DFT results

NaLiY14Si16 [Pmm2]
functional: DFT (r2SCAN)
ΔE$_f$: -0.79 eV per atom

Mg$_2$NiPt$_9$ [P4/mmm, No. 123]
functional: DFT (r2SCAN)
ΔE$_f$: -0.45 eV per atom

Ba$_3$Cu$_2$ScInO$_5$Te$_2$ [Cmcm, No. 63]
functional: hybrid DFT (HSE06)
ΔE$_f$: -2.10 eV per atom

Na$_3$B$_3$C$_{20}$ [Pm$\bar{3}$n, No. 223]
functional: DFT (r2SCAN)
ΔE$_f$: 0.26 eV per atom